Task: estimate the HSE06 on r²SCAN+rVV10 geometries result for a polar o-phase (Pca21) ZrO2 (011) film with 8 layers of metal ions and vacuum on both sides (polar along c, F⁻ addition (positive face) paired with O-to-F exchange (negative face), 2 of each per cell, in-plane area 38 Å²) (remark: not checked against measurements; it may have no barrier to the lower form; only metastable; the k-mesh can miss a band edge).
Answer: bulk-based EA of the positively polarized surface 1.45 eV and electron affinity from the bulk CBM at the negative polar surface 1.09 eV

Q: What does one-shot HSE06 on r²SCAN+rVV10 orbitals and geometries give for a slab model of the monoclinic HfO2 (100) surface (P21/c, free-standing, 6 cation layers) (no adsorbates) (remark: not checked against measurements; the k-mesh can miss a band edge)?
A: The average bulk-based EA of the two surfaces is 2.92 eV.

Q: What does one-shot HSE06 on r²SCAN+rVV10 orbitals and geometries give for a polar o-phase (Pca21) Hf0.5Zr0.5O2 (001) film with 8 layers of metal ions and vacuum on both sides (polar along c, Hf and Zr ordered in alternate layers, positive face carrying 1 extra OH⁻ and negative face 1 extra H⁺ per 26 Å²) (remark: not checked against measurements; sensitive to the arrangement of H; the k-mesh can miss a band edge)?
A: The bulk-based EA of the positively polarized surface is 1.83 eV and the electron affinity from the bulk CBM at the negative polar surface is 1.55 eV.

Task: estimate the HSE06 on r²SCAN+rVV10 geometries result for a freestanding (100)-oriented brookite (Pbca) TiO2 film 6 cation layers thick (hkl in the 9.2 × 5.4 × 5.1 Å cell setting, 3 H2O/28 Å² adsorbed on each face) (remark: not checked against measurements; some molecules are loosely bound and turn easily; sensitive to the arrangement of H; the k-mesh can miss a band edge).
Answer: average bulk-based EA of the two surfaces 3.74 eV

Task: estimate the one-shot HSE06 on r²SCAN+rVV10 orbitals and geometries result for a free-standing (0001) film of 8 cation layers cut from layered hexagonal (P63/mmc) ZnO (orientation given in the axes of a 3.4 × 3.4 × 4.4 Å cell, both faces clean) (remark: not checked against measurements; the k-mesh can miss a band edge).
Answer: average bulk-based EA of the two surfaces 3.96 eV

Task: estimate the r²SCAN+rVV10 result for a free-standing (0001) film of 5 cation layers cut from α (corundum, R-3c) Ga2O3 (indexed on a 5.0 × 5.0 × 13.4 Å cell, bare) (remark: not checked against measurements; the k-mesh can miss a band edge).
Answer: average bulk-based EA of the two surfaces 3.75 eV